formula; system; functional; remark; result
I adatom on Cp-covered Rh(111) (1.9 Cp nm⁻²); 1.57 nm² cell; rev-vdW-DF2; -; minimum adsorbate–surface I–Rh distance 2.70 Å
α-AlF3(01-12), five-coordinated site; reaction Al* + 3 F* + 3 Htfac(g) → Al vacancy + Al(tfac)3(g) + 3 HF(g) (tfac = trifluoroacetylacetonate) at a top Al atom (originally bonded to 5 F), 1.92 nm² cell; rev-vdW-DF2//r2SCAN+rVV10; r2SCAN+rVV10 missed its lab check on which materials etch; energy change of the overall reaction per etched atom 3.73 eV
alpha-quartz SiO2; Zr–Li complex (Zr_Si–Li_i), net spin 0 μB at charge +1 and 1 μB at charge 0; DD-r2SCAN; such values missed their lab check; "vertical emission energy for recombination of a conduction band electron with the defect in charge state +1 1.48 eV; vertical absorption energy for exciting an electron from the defect at charge 0 to the conduction band 4.24 eV; vertical emission energy for radiative hole capture at charge state 0 6.34 eV; E_abs for hole photoemission to the valence band from q = +1 (vertical) 9.10 eV"
three-Ga-backed N dangling-bond trap near the Al2O3-on-GaN(0001) interface; 1.0 Å into the GaN from interface 2, the N face, (000-1), of GaN against Al2O3, total charge 0, reaction: N-H + H′2 → N-H′ + HH′; RPBE; "one path at one site in one model; not checked against measurements"; "energy of the initial state with respect to a lone neutral passivated site and a free H2 molecule 1.21 eV; energy of the activated complex (ref. charge-neutral passivated site alone and free H2) 4.15 eV; final-state energy relative to the isolated neutral passivated site and gas-phase H2 1.22 eV"